DFT results

CoMoNb6 [#139]; r²SCAN; volume-normalized absorption cross section of a small nanosphere in water (400–700 nm) 11 μm²/μm³; volume-normalized absorption cross section of a small nanosphere in water (700–1350 nm) 3.2 μm²/μm³
AuGe3Te4 [Imm2]; r²SCAN+rVV10; volume-normalized absorption cross section of a small nanosphere in water (400–700 nm) 7.9 μm²/μm³; volume-normalized absorption cross section of a small nanosphere in water (700–1350 nm) 2.0 μm²/μm³
Zn2Er [#74]; r²SCAN; volume-normalized absorption cross section of a small nanosphere in water (400–700 nm) 25 μm²/μm³; volume-normalized absorption cross section of a small nanosphere in water (700–1350 nm) 5.3 μm²/μm³
Ta2RhPd [I4/mmm]; r²SCAN; volume-normalized absorption cross section of a small nanosphere in water (400–700 nm) 14 μm²/μm³; volume-normalized absorption cross section of a small nanosphere in water (700–1350 nm) 4.5 μm²/μm³
GaSm3C [#221]; r²SCAN; volume-normalized absorption cross section of a small nanosphere in water (400–700 nm) 14 μm²/μm³; volume-normalized absorption cross section of a small nanosphere in water (700–1350 nm) 4.8 μm²/μm³
GaNi4Mg3 [#139]; r²SCAN; volume-normalized absorption cross section of a small nanosphere in water (400–700 nm) 24 μm²/μm³; volume-normalized absorption cross section of a small nanosphere in water (700–1350 nm) 6.1 μm²/μm³
CuBaGe [#198]; r²SCAN; volume-normalized absorption cross section of a small nanosphere in water (400–700 nm) 16 μm²/μm³; volume-normalized absorption cross section of a small nanosphere in water (700–1350 nm) 6.8 μm²/μm³
Sc6CP2Se3 [#12]; r²SCAN; volume-normalized absorption cross section of a small nanosphere in water (400–700 nm) 9.8 μm²/μm³; volume-normalized absorption cross section of a small nanosphere in water (700–1350 nm) 11 μm²/μm³
AlZnLa [#74]; r²SCAN; volume-normalized absorption cross section of a small nanosphere in water (400–700 nm) 13 μm²/μm³; volume-normalized absorption cross section of a small nanosphere in water (700–1350 nm) 3.9 μm²/μm³
TmFe2Ge2 [I4/mmm]; r²SCAN; volume-normalized absorption cross section of a small nanosphere in water (400–700 nm) 18 μm²/μm³; volume-normalized absorption cross section of a small nanosphere in water (700–1350 nm) 5.6 μm²/μm³
Nb10Si3B3 [#42]; r²SCAN; volume-normalized absorption cross section of a small nanosphere in water (400–700 nm) 12 μm²/μm³; volume-normalized absorption cross section of a small nanosphere in water (700–1350 nm) 4.4 μm²/μm³
Ag4Mg5Ca2 [#69]; r²SCAN; volume-normalized absorption cross section of a small nanosphere in water (400–700 nm) 26 μm²/μm³; volume-normalized absorption cross section of a small nanosphere in water (700–1350 nm) 3.3 μm²/μm³